First-principles data

| formula | space group | method | remark | energy difference ΔE with respect to the wurtzite phase [meV/atom] |
|---|---|---|---|---|
| InN | P63/mmc | PBE0 | doubtful: it includes the strain energy of another functional's geometry | 398.9 |